Simulation summary

AuBe55 (P-6) / r2SCAN / formation energy: 0.00 eV/atom
UHfN2 (R-3m) / r2SCAN / formation energy: -1.79 eV/atom
monoclinic Li₂Zn₂(CO₃)₃ (No. 5) / r2SCAN / formation energy: -1.73 eV/atom
hexagonal ThNiCu (No. 187) / r2SCAN / formation energy: -0.28 eV/atom
La2ThTe3 (I4/mmm) / r2SCAN+rVV10 / formation energy: -1.61 eV/atom
RbPd5 (P6/mmm) / PBE / formation energy: 0.11 eV/atom
pseudowollastonite (CaSiO₃) (No. 15) / r2SCAN / formation energy: -3.26 eV/atom; vs experiment: CaSiO3 (pseudowollastonite (α)): formation enthalpy = -377.4 kcal/mol (298 K)
orthorhombic FeOF (No. 59) / r2SCAN+rVV10 / formation energy: -2.06 eV/atom
orthorhombic CaLa₂Ir₂ (No. 65) / r2SCAN+rVV10 / formation energy: -0.54 eV/atom
ThSnSb3 (P4/nmm) / r2SCAN+rVV10 / formation energy: -0.52 eV/atom
KBi2CuTe4 (P2/m) / r2SCAN / formation energy: -0.43 eV/atom
rhombohedral NbIO₆ (No. 148) / r2SCAN+D4 / formation energy: -1.38 eV/atom
Ir3Zn (Imm2) / r2SCAN / formation energy: -0.12 eV/atom
YTaC2 (Pnma) / r2SCAN / formation energy: -0.60 eV/atom
orthorhombic CsSiN₂H (No. 63) / r2SCAN+rVV10 / formation energy: -0.80 eV/atom
tetragonal RbPd₂P₂ (No. 123) / r2SCAN / formation energy: -0.49 eV/atom
orthorhombic LaCoCu₄ (No. 65) / r2SCAN / formation energy: -0.07 eV/atom
rhombohedral MgIn₂Se₄ (No. 160) / HSE06+D3 / formation energy: -0.79 eV/atom
orthorhombic RhZnSb (No. 62) / r2SCAN / formation energy: -0.24 eV/atom
tetragonal BaAuBi (No. 129) / r2SCAN+rVV10 / formation energy: -0.76 eV/atom
hexagonal VWSi₄ (No. 181) / r2SCAN / formation energy: -0.37 eV/atom
tetragonal scheelite BiVO₄ / r2SCAN / formation energy: -2.12 eV/atom
tetragonal CdSb₂O₆ (No. 136) / r2SCAN+rVV10 / formation energy: -1.56 eV/atom
cubic Bi₃ReO₈ (No. 199) / r2SCAN / formation energy: -1.53 eV/atom
orthorhombic SrMgSi (No. 62) / r2SCAN / formation energy: -0.47 eV/atom
monoclinic LuOAt (No. 12) / HSE06+D3 / formation energy: -2.73 eV/atom
NaCl-type ScC / r2SCAN+rVV10 / formation energy: -0.28 eV/atom
tetragonal Th₅Ge₂S₃ (No. 139) / PBE / formation energy: -1.42 eV/atom
Eu2CuAsF2 (R3m) / r2SCAN / formation energy: -2.46 eV/atom
tetragonal PbOF (No. 115) / r2SCAN / formation energy: -1.60 eV/atom
hexagonal Ni₄BiSb₃ (No. 187) / r2SCAN / formation energy: -0.18 eV/atom
tetragonal AuThN (No. 129), spin-restricted / r2SCAN+rVV10 / formation energy: -1.43 eV/atom